Calculations on gaseous MoMeCl2⁺ (cation of: dichloro(methyl)molybdenum) with ωB97M-V//ωB97X-D3(BJ) yield a GS spin multiplicity of 3.
With ωB97M-V//ωB97X-D3(BJ), we obtain for gaseous NiOF⁺ (cation of: fluorooxonickel) (remark: a ground state's spin is unsure) a GS spin multiplicity of 5.
With ωB97M-V//PBE0-D3(BJ), we obtain for gaseous RhH(PF3)4 a multiplicity of the most stable spin state of 1.
With ωB97M-V//ωB97X-D3(BJ), we obtain for gaseous InHBr⁻ (anion of: bromohydridoindium) a GS spin multiplicity of 1.
Calculations on gaseous MoCp(allyl)(CO)⁺ (cation of: (allyl)(carbonyl)(cyclopentadienyl)molybdenum) with ωB97M-V//ωB97X-D3(BJ) yield a GS spin multiplicity of 2.
With ωB97M-V//ωB97X-D3(BJ), we obtain for gaseous CoClBr⁺ (cation of: bromochlorocobalt) a GS spin multiplicity of 5.
Calculations on gaseous PtOBr2⁺ (cation of: dibromooxoplatinum) with ωB97M-V//ωB97X-D3(BJ) yield a GS spin multiplicity of 2.
Calculations on gaseous Al(vinyl)2⁻ (anion of: divinylaluminium) with ωB97M-V//ωB97X-D3(BJ) yield a GS spin multiplicity of 1.
With ωB97M-V//ωB97X-D3(BJ), we obtain for gaseous InMe(NMe2)⁺ (cation of: (dimethylamido)(methyl)indium) a GS spin multiplicity of 1.
Calculations on gaseous MoCp2(OH)2⁻ (rearranged, anion of: bis(cyclopentadienyl)dihydroxomolybdenum) with ωB97M-V//ωB97X-D3(BJ) (remark: a ground state's spin is unsure) yield a GS spin multiplicity of 4.
Calculations on gaseous FeI2(CO)2 (name: dicarbonyldiiodoiron) with ωB97M-V//ωB97X-D3(BJ) (remark: a ground state's spin is unsure) yield a GS spin multiplicity of 5.
Calculations on gaseous YMe (name: methylyttrium) with ωB97M-V//ωB97X-D3(BJ) yield a GS spin multiplicity of 1.
With ωB97M-V//ωB97X-D3(BJ), we obtain for gaseous AlCpH⁻ (rearranged, anion of: (cyclopentadienyl)hydridoaluminium) a GS spin multiplicity of 1.
Calculations on gaseous Mg(OMe)⁺ (cation of: methoxomagnesium) with ωB97M-V//ωB97X-D3(BJ) yield a GS spin multiplicity of 1.
Calculations on gaseous RuO2(OH) (name: hydroxodioxoruthenium) with ωB97M-V//ωB97X-D3(BJ) yield a GS spin multiplicity of 2.
Calculations on gaseous Mo(O)MeCl (name: chloro(methyl)oxomolybdenum) with ωB97M-V//ωB97X-D3(BJ) yield a GS spin multiplicity of 3.
Calculations on gaseous Ir(EtCp)(CO) (name: carbonyl(ethylcyclopentadienyl)iridium) with ωB97M-V//ωB97X-D3(BJ) (remark: a ground state's spin is unsure) yield a GS spin multiplicity of 3.
With ωB97M-V//ωB97X-D3(BJ), we obtain for gaseous RhCp(CO)(N2)⁺ (cation of: carbonyl(cyclopentadienyl)(dinitrogen)rhodium) a GS spin multiplicity of 2.
With ωB97M-V//PBE0-D3(BJ), we obtain for gaseous Ir(thd)(cod) (cod: 1,5-cyclooctadiene, thd: 2,2,6,6-tetramethyl-3,5-heptanedionato) a multiplicity of the most stable spin state of 1.
Calculations on gaseous BFI⁺ (cation of: fluoroiodoboron) with ωB97M-V//ωB97X-D3(BJ) yield a GS spin multiplicity of 1.
With ωB97M-V//PBE0-D3(BJ), we obtain for gaseous Cu(NEt2) a multiplicity of the most stable spin state of 1.
Calculations on gaseous Mo(NtBu)H2⁺ (cation of: (tert-butylimido)dihydridomolybdenum) with ωB97M-V//ωB97X-D3(BJ) yield a GS spin multiplicity of 2.
With ωB97M-V//ωB97X-D3(BJ), we obtain for gaseous RuF(OH)⁺ (cation of: fluoro(hydroxo)ruthenium) (remark: a ground state's spin is unsure) a GS spin multiplicity of 4.
With ωB97M-V//ωB97X-D3(BJ), we obtain for gaseous RuFCl2 (name: dichlorofluororuthenium) a GS spin multiplicity of 4.